{"compound": "C₁₂H₁₇ClN₂OS", "space_group": "P-1", "method": "HSE06", "computed band gap [eV]": 4.5}
{"compound": "CaCu3MnRu3O12", "space_group": "R-3", "method": "r2SCAN+U", "nearest neighbours (Cu–O) [Å]": 1.94, "nearest neighbours (Ru–O) [Å]": 1.95, "nearest neighbours (Mn–O) [Å]": 2.02, "nearest neighbours (Ca–O) [Å]": 2.60}